Task: estimate the vdW-DF-cx result for rhombohedral PtSn₂Se₆ (R-3, No. 148) (remark: doubtful: the gap is so narrow that the bands may be inverted).
Answer: me* 0.48 mₑ

Task: estimate the GGA-PBEsol result for monoclinic LaGaSe₂ (P2₁, No. 4).
Answer: me* 0.33 mₑ

Task: estimate the GGA-PBEsol result for tetragonal AgCd₂GaSe₄ (I-42m, No. 121).
Answer: me* 0.04 mₑ

Task: estimate the HLE17 result for trigonal Pb₂MnI₆ (P-31m, No. 162) (remark: doubtful).
Answer: me* 8.39 mₑ